compound; symmetry; system; theory; remark; result
gas-phase dissociative ionization e⁻ + Al(iPr)Cl2 → Al(iPr)Cl⁺ + Cl + 2 e⁻; -; -; B2GP-PLYP-D3(BJ)//ωB97X-D3(BJ); not checked against measurements; thermochemical threshold E_th(0 K) 11.73 eV
Pt(111) clean surface; -; reaction MoO2Cl2 → MoO2Cl* + Cl* (dissociative adsorption), 1.07 nm² cell; transition-state theory on r2SCAN+rVV10; "this method missed its lab check on barriers; a higher saddle may lie on the way; a lower path may exist; its electronic state is in doubt; the saddle covers only a later part of the step; the saddle may be that of another motion"; "log10 of the rate constant in s⁻¹ from the start of the path at 100 °C 11.4; log10 of the rate constant in s⁻¹ from the start of the path at 200 °C 11.6; log10 of the rate constant in s⁻¹ from the start of the path at 300 °C 11.8; log10 of the rate constant in s⁻¹ from the start of the path at 400 °C 11.9"
monoclinic HfO2; P21/c; Fe_i center; hybrid DFT (HSE06); -; distance between Fe and its nearest neighbor O in the -2 charge state 1.98 angstrom
diamond cubic Si; Fd-3m; B_Si-O_i, charge -1, C1 but nearly Cs symmetry, local vibrational mode: the highest of 5, an asymmetric Si-O-Si stretch; DFT (r2SCAN); -; "harmonic vibrational frequency 1152 cm^-1; harmonic mode frequency ω (64-site supercell, Brillouin zone sampled at one point) 1159 cm^-1; harmonic LVM frequency with the defect's ¹⁶O replaced by ¹⁸O 1099 cm^-1"
H interstitial defect in amorphous Ga2O3; -; 180-atom sample no. 5; HISS; "a learned potential made the glass; not checked against measurements"; "conduction band minimum minus the (+1/-1) transition level from the lowest formation energy over sites in each charge state (only the hydride included for -1) 0.38 eV; depth of the thermodynamic transition level ε(+1/-1) below the CBM, using the most stable site for each charge 0.55 eV"
gaseous TaCl5(PMe3); -; name: pentachloro(trimethylphosphine)tantalum; ωB97X-D3(BJ); -; maximum bond angle θ(Cl-Ta-P) 175 degrees
an isolated pair of neutral Ag and Ta atoms; -; lowest electronic state found, spin-unrestricted; scalar-relativistic ωB97M-V; unlike r2SCAN's; N↑ − N↓ at 0.7 Å separation 4
clean TiN(100); -; "reaction PhNMe2 → C8H10N* + H* (by C-H scission, on the surface's metal atoms; PhNMe2 = N,N-dimethylaniline), 1.16 nm² cell"; r2SCAN+rVV10; -; "Bader atomic charge of the Ti atom taking part in the reaction, at the transition state 1.84 e; Bader atomic charge of the C atom taking part in the reaction, at the transition state -0.24 e; Bader atomic charge of the H atom taking part in the reaction, at the transition state -0.27 e"
clean In2O3(111) surface of the bixbyite phase; -; top In atom (originally bonded to 5 O) carrying 3 Cl (the surface has 3 H on its O atoms), 1.78 nm² cell; r2SCAN+rVV10; a state may be metastable; "Bader charge q of the indium atom 1.79 e; overall QTAIM (Bader) charge of the ligands -1.84 e; outward shift of the In atom -0.04 angstrom; shortest bond length between the In atom and the surface 2.02 angstrom; number of surface atoms still bonded to the In atom 2"
zincblende GaP; -; H_i-H_i, in its lowest form at each charge; DFT (r2SCAN); not checked against measurements; "P_min (q = 0), lowest principal value of the elastic dipole tensor P_ij (P > 0 for expansion) 2.8 eV; P_2 (q = 0), elastic dipole tensor eigenvalue with P_1 ≤ P_2 ≤ P_3 (positive for expansion) 3.6 eV; P_1 in the 0 charge state (elastic dipole principal values ordered P_1 ≥ P_2 ≥ P_3, positive for dilatation of the crystal) 3.6 eV"
AlN(0001), with three F for every four top Al atoms; -; "surface Al atom (bonded to 3 N and 2 F; 1.7 Å below the adsorbate-free surface's top heavy atom) beside reacted SiCl4 (split into Cl3Si (on F) and Cl (on Al)), coverage 1.00 per nm²"; r2SCAN ΔSCF on r2SCAN+rVV10 geometries; "its lab check passed, but had no case like this; the slab has an unscreened polarization field; other products may be lower"; ΔBE_final(Al 2p3/2) vs. substrate peak 0.29 eV
polar orthorhombic (Pca21) Hf0.5Zr0.5O2 with Al on 6.25% of the cation sites, Gd on 6.25% of the cation sites and compensating vacancies on 3.12% of the O sites; -; stress-free, one quasi-random Hf14Zr14Al2Gd2O62 cell, single domain, axis 1 the long one and 3 along the polarization as counted from fluorite; DFT (LDA); "not checked against measurements; uncertain, as one strain is very soft; functionals disagree widely"; d33 -16.5 pm/V
zinc-blende AlAs; F-43m; Sc on Al's site; hybrid DFT (HSE06); -; only thermodynamically stable charge state 0.00 e
pristine Al(111); -; "N atom (in C2H6N; bonded to 2 C, and to 2 Al of the surface) of the adsorbed product of the step SiMe3* → SiMe2* + Me* (earlier: SiMe3(NMe2) dissociates at its bond to NMe2), coverage 0.91 per nm²"; r2SCAN ΔSCF on r2SCAN+rVV10 geometries; "not checked against measurements; the product may have lower forms"; "shift in nitrogen 1s binding energy, after adding the work function of the surface without adsorbate, from that of N bonded to 2 C and one Si in N,N-dimethyltrimethylsilylamine vapour -0.82 eV; N 1s BE shift (initial-state only, adsorbate-free surface WF added, vs. N bound to 2 C and Si in TMSDMA gas) 1.70 eV; N 1s binding energy shift due to final-state screening (reference: nitrogen attached to 2 C and one Si in an isolated SiMe3(NMe2) molecule, after addition of the work function of the surface without adsorbate) -2.52 eV"
HfO2:Al (Pca2₁, 12.5% cation-site substitution, 3.12% of O sites vacant for charge balance); -; (001) film at -2% biaxial strain, one quasi-random Hf28Al4O62 cell, single domain, axis 1 the long one and 3 along the polarization as counted from fluorite; DFT (LDA); "not checked against measurements; a more distorted form of the stress-free polar phase is lower"; piezoelectric strain coefficient d33,f of a clamped thin film, normal to the film plane -5.04 pm/V
Al3O3N glass; -; reaction Al-N + H2O → Al-OH + H-N of one molecule with one Al-N bond, at one 1.87 Å bond picked for a low transition state, with the attacked Al bonded to 2 O and 2 N, and the leaving N to 4 Al at angles of 82°, 110° and 156° to the bond; PBE0-D3(BJ) on r2SCAN+rVV10 geometries; "barely checked against measurements; a learned potential made the glass; other bonds change too; probably about 0.2 eV too low, to judge by coupled cluster on molecules; the search is unsure in glasses with a metal"; activation energy relative to the molecule's lowest-energy state next to the bond 0.50 eV